{"formula": "bare r-SnO2(110) (rutile phase)", "case": "C atom (in CHO2; bonded to H and 2 O) of reacted HCOOH (split into CHO2 (on Sn) and H (on O)), surface coverage 0.78 nm⁻²", "xc": "PBEsol ΔSCF on r²SCAN+rVV10 geometries", "remark": "not checked against measurements; other products may be lower; less sure, as electrons probably drifted into a level that the hole pulls down", "C 1s core-electron binding energy shift (ΔCEBE) from C attached to H and 2 O in gaseous HCOOH [eV]": -0.67}
{"formula": "the reaction MoH2Cp2* → MoH2(Cp)* + (Cp)* on Mo(110) precovered with 1.7 (Cp) per nm²", "case": "1.75 nm² cell", "xc": "r²SCAN+rVV10//rev-vdW-DF2", "remark": "the same calculation in rev-vdW-DF2 missed its lab check on clean surfaces' barriers", "TS energy vs. gas-phase reactant [eV]": -4.28}
{"formula": "Ru(0001), with a quarter layer of O in hcp hollows (2×2)", "case": "band of the symmetric C-H stretch of CH3 bonded to Pt (2 modes per cell) at the reacting site after the step Pt(MeCp)Me3 → Pt(MeCp)Me2* + Me*, 1.0 nm² cell", "xc": "r²SCAN+rVV10", "remark": "not checked against measurements; the product may have lower forms", "infrared intensity I_⊥ (per cell, field perpendicular to the surface plane) [km/mol]": 8.1}
{"formula": "amorphous In-Ga-Zn-O (In:Ga:Zn = 1:1:4)", "case": "Zn atom (with a share of the trapped electrons; neighbours O at 1.93, 2.07 and 2.08 Å; nearest metal Zn at 2.59 Å; 1.62 Å from the defect) at an O vacancy (charge 0; the missing O was bonded to 4 Zn; nearest metals Zn at 1.6 Å, Zn at 1.7 Å, Zn at 1.8 Å, Zn at 1.8 Å and Ga at 3.5 Å)", "xc": "HSE06 on r²SCAN geometries", "remark": "such values missed their lab check; a learned potential made the glass", "C_Q (e²qQ/h) of ⁶⁷Zn [MHz]": -16.4, "quadrupole asymmetry parameter η": 0.84}